{"compound": "Mg2Y4Ge3Sb", "space_group": "Amm2", "method": "PET-MAD-S 1.6 (machine-learned potential)", "E_form [eV atom⁻¹]": -0.9}
{"compound": "Ti2S3Te", "space_group": "P3m1", "method": "rev-vdW-DF2", "remark": "doubtful: it includes the strain energy of another functional's geometry", "E_form [eV atom⁻¹]": -1.1}